Simulation summary

| Compound | Space group | Theory | Result |
|---|---|---|---|
| C30H40CoN6 | #2 | r2SCAN+rVV10 | Vzz(Co) -12.1 ×10²¹ V/m²; cobalt electric field gradient (EFG) asymmetry parameter 0.18; Co NQCC (absolute value) 122 MHz; highest ν_NQR(Co) 26.1 MHz |
| BiF3 | Imm2 | r2SCAN+rVV10 | VB1–VB2 splitting 1.15 eV |
| Mg2In9Ga | P4/mmm | r2SCAN | mean atomic volume 24.3 A^3/atom |
| In9KNi2 | #191 | r2SCAN | N_3d(EF) of Ni in states/(eV·Ni atom) 0.42; N_5s(EF) of In in states/(eV·In atom) 0.12; N_5p(EF) of In in states/(eV·In atom) 0.17 |